{"formula": "fcc Hf", "xc": "LDA", "electronic DOS in a window of about ±0.2 eV centered on the Fermi energy [states/eV per atom]": 1.341, "mean magnitude of the group velocity on the Fermi surface [10⁵ m/s]": 5.208, "Drude ħω_p (rms average over x, y and z) [eV]": 7.110, "mean ρ0 × λ over crystal directions [10⁻¹⁶ Ω m²]": 5.503}
{"formula": "Ca1 Ge1", "sg": "Cmcm, No. 63", "xc": "r2SCAN", "electronic DOS in a window of about ±0.2 eV centered on the Fermi energy [states/eV per atom]": 0.358, "mean magnitude of the group velocity on the Fermi surface [10⁵ m/s]": 4.531}
{"formula": "Ag1 Al6", "sg": "R-3, No. 148", "xc": "LDA", "electronic DOS in a window of about ±0.2 eV centered on the Fermi energy [states/eV per atom]": 0.354}
{"formula": "C1 Hf1 Mo1 P1", "sg": "P3m1, No. 156", "xc": "r2SCAN", "electronic DOS in a window of about ±0.2 eV centered on the Fermi energy [states/eV per atom]": 0.450, "mean magnitude of the group velocity on the Fermi surface [10⁵ m/s]": 3.177}
{"formula": "L12 ScIn3", "case": "at the lattice parameters of YIn3", "xc": "r2SCAN", "electronic DOS in a window of about ±0.2 eV centered on the Fermi energy [states/eV per atom]": 0.469, "mean magnitude of the group velocity on the Fermi surface [10⁵ m/s]": 6.577, "Drude ħω_p (rms average over x, y and z) [eV]": 6.184, "mean ρ0 × λ over crystal directions [10⁻¹⁶ Ω m²]": 10.92}
{"formula": "hcp Sc", "case": "at a pressure of 1.5 GPa", "xc": "PBEsol", "electronic DOS in a window of about ±0.2 eV centered on the Fermi energy [states/eV per atom]": 1.892, "mean magnitude of the group velocity on the Fermi surface [10⁵ m/s]": 2.410, "Drude ħω_p (rms average over x, y and z) [eV]": 4.043, "free-carrier plasma energy in the ab plane [eV]": 3.290, "Drude ħω_p (c-axis component) [eV]": 5.233, "mean ρ0 × λ over crystal directions [10⁻¹⁶ Ω m²]": 8.498}
{"formula": "Ca1 Sb2 Zn2", "sg": "P-3m1, No. 164", "xc": "LDA", "electronic DOS in a window of about ±0.2 eV centered on the Fermi energy [states/eV per atom]": 0.044}
{"formula": "Al2Ti", "sg": "Immm", "case": "on the lattice of Al2Cu", "xc": "r2SCAN", "electronic DOS in a window of about ±0.2 eV centered on the Fermi energy [states/eV per atom]": 1.024, "mean magnitude of the group velocity on the Fermi surface [10⁵ m/s]": 3.037}
{"formula": "Ga2 Y1", "sg": "P6/mmm, No. 191", "case": "+3.6% (0001) biaxial strain", "xc": "PBEsol", "electronic DOS in a window of about ±0.2 eV centered on the Fermi energy [states/eV per atom]": 0.441, "mean magnitude of the group velocity on the Fermi surface [10⁵ m/s]": 6.311, "Drude ħω_p (rms average over x, y and z) [eV]": 4.905, "free-carrier plasma energy in the ab plane [eV]": 4.689, "Drude ħω_p (c-axis component) [eV]": 5.313, "mean ρ0 × λ over crystal directions [10⁻¹⁶ Ω m²]": 13.65}
{"formula": "LiGa2Ge", "sg": "Fm-3m", "xc": "PBEsol", "electronic DOS in a window of about ±0.2 eV centered on the Fermi energy [states/eV per atom]": 0.589}
{"formula": "C1 N1 Nb1 Ta1", "sg": "P3m1, No. 156", "xc": "PBEsol", "electronic DOS in a window of about ±0.2 eV centered on the Fermi energy [states/eV per atom]": 0.599, "mean magnitude of the group velocity on the Fermi surface [10⁵ m/s]": 3.386, "Drude ħω_p (rms average over x, y and z) [eV]": 4.358, "free-carrier plasma energy in the ab plane [eV]": 3.956, "Drude ħω_p (c-axis component) [eV]": 5.068, "mean ρ0 × λ over crystal directions [10⁻¹⁶ Ω m²]": 11.05}
{"formula": "Ag2 Au1 Sn1", "sg": "P-6m2, No. 187", "xc": "PBEsol", "remark": "doubtful", "electronic DOS in a window of about ±0.2 eV centered on the Fermi energy [states/eV per atom]": 0.302, "mean magnitude of the group velocity on the Fermi surface [10⁵ m/s]": 10.12}